First-principles data

Q: What does DFT (r2SCAN) give for Ba24Zr3TcO31Cl (#99)?
A: The bulk modulus is 76 GPa.

Task: estimate the DFT (r2SCAN) result for Pa2AlC (#194).
Answer: bulk modulus 84 GPa

Q: What does DFT (r2SCAN) give for BeAl2SiO6 (#33)?
A: The bulk modulus is 249 GPa.

Task: estimate the r2SCAN+rVV10 result for Sr7Bi2S10 (#5).
Answer: bulk modulus 44 GPa

Task: estimate the r2SCAN+rVV10 result for Hg2SbF6 (#2).
Answer: bulk modulus 26 GPa

Q: What does DFT (PBEsol) give for W3Ir2ZnC (#227)?
A: The bulk modulus is 328 GPa.

Task: estimate the DFT (r2SCAN) result for PdTl2 (#140).
Answer: bulk modulus 66 GPa

Task: estimate the r2SCAN+rVV10 result for Cs4In3AlSi2P8 (#23).
Answer: bulk modulus 31 GPa

Q: What does r2SCAN+rVV10 give for Ag2SiSe3 (Cmc21)?
A: The bulk modulus is 47 GPa.

Task: estimate the DFT (r2SCAN) result for Zr5Cu16Zn3 (#215).
Answer: bulk modulus 140 GPa

Task: estimate the DFT (r2SCAN) result for LuHfTiRu3 (P3m1).
Answer: bulk modulus 187 GPa

Task: estimate the DFT (r2SCAN) result for Ti9Ru15Ge8 (#216).
Answer: bulk modulus 239 GPa

Q: What does DFT (r2SCAN) give for La5Sn4 (Pnma)?
A: The bulk modulus is 48 GPa.

Q: What does r2SCAN+U give for Fe7CrMo12O48 (#1)?
A: The bulk modulus is 20 GPa.

Q: What does r2SCAN+rVV10 give for Cs2RbMg3F9 (R-3m)?
A: The bulk modulus is 53 GPa.

Q: What does DFT (r2SCAN) give for Sr15HgW8O40 (#1)?
A: The bulk modulus is 89 GPa.

Q: What does DFT (r2SCAN) give for CsCa3SiAs (P-421m)?
A: The bulk modulus is 25 GPa.

Task: estimate the DFT (r2SCAN) result for Ba4Sc3O8 (#139).
Answer: bulk modulus 100 GPa

Q: What does r2SCAN+rVV10 give for Ba3(O2)7 (C2/m)?
A: The bulk modulus is 26 GPa.

Task: estimate the r2SCAN+U result for angelellite (Fe4O3(AsO4)2) (P-1).
Answer: bulk modulus 131 GPa

Q: What does r2SCAN+rVV10 give for Ir2SiS3 (#7)?
A: The bulk modulus is 193 GPa.

Task: estimate the DFT-LDA result for TmAu3 (#139).
Answer: bulk modulus 148 GPa

Q: What does DFT (r2SCAN) give for Ti2ON (#166)?
A: The bulk modulus is 252 GPa.

Task: estimate the DFT (r2SCAN) result for K2PdSnSe4 (#140).
Answer: bulk modulus 24 GPa